First-principles data

bare W(110), reaction [C2H3O2]* + HfCl4 → Cl* + [C2H3O2]HfCl3* at a full inhibitor layer of acetic acid (bound by AcOH → C2H3O2* + ½ H2; 7.4 per nm²), 1.48 nm² cell, gas at 10 Pa / transition-state theory on r2SCAN+rVV10 (remark: not checked against measurements; a chelated product may be lower; an unconfirmed saddle; with estimated vibrations) / log10 of the net rate per site in s⁻¹, ignoring competing reactions (150 °C): -24.0 / log10 of the net rate per site in s⁻¹, ignoring competing reactions (250 °C): -19.7 / log10 of the net rate per site in s⁻¹, ignoring competing reactions (350 °C): -16.7